First-principles data

r2SCAN+SOC run on SrRuPF (space group P4/nmm), (101) surface, 14.5 Å film (remark: doubtful: it includes the strain energy of another functional's geometry) finished: γ_surf = 1.18 J/m2
B3PW91 run on InGaP2 (space group R-3m), Hg substituting for In, 1 in 8 finished: computed largest gap near EF = 0.201 eV, computed energy gap between occupied and unoccupied states = 0.000 eV [observed: undoped Ga0.5In0.5P (alloy, F-43m): band gap 1.92 eV (298 K, totally disordered alloy, near 1:1 Ga:In)]
HSE06 hybrid DFT run on HfRhAl (space group Pnma) finished: electronic density of states near the Fermi level (within about 0.4 eV) = 0.353 states/eV per atom
MS-PBEl run on Sc₂PdAu (space group P4/mmm), (110) surface plane, 9.4 Å thick layer finished: work function Φ = 3.38 eV